{"formula": "bare amorphous Al2O3", "case": "surface Al atom (bonded to 4 O, and to Cl of the adsorbate; 1.0 Å below the adsorbate-free surface's top heavy atom) beside intact adsorbed TiCl4, coverage 0.90 per nm²", "xc": "r²SCAN on r²SCAN+rVV10 geometries", "remark": "one small patch, and a learned potential made the glass; at best metastable, as a reacted form is lower", "Bader charge of Al (ground state) [e]": 2.48, "Bader charge of Al (with the core hole, counting its charge) [e]": 2.85}